Simulation summary

monoclinic Co2Pt2Cu3 in C2/m
functional: PBEsol
wavenumber of the lowest-lying optical phonon at the Brillouin zone centre (negative if imaginary): 96.52 cm⁻¹

triclinic C17H22B10 in P-1, under an applied pressure of 1.5 GPa
functional: r2SCAN+D3(BJ)
wavenumber of the lowest-lying optical phonon at the Brillouin zone centre (negative if imaginary): 55.19 cm⁻¹

orthorhombic In2AlP3 in Imm2
functional: r2SCAN
wavenumber of the lowest-lying optical phonon at the Brillouin zone centre (negative if imaginary): 72.27 cm⁻¹

trigonal CdHgSSe in P3m1, -0.8% isotropic strain within the (0001) plane
functional: Stillinger-Weber (force field)
wavenumber of the lowest-lying optical phonon at the Brillouin zone centre (negative if imaginary): 67.93 cm⁻¹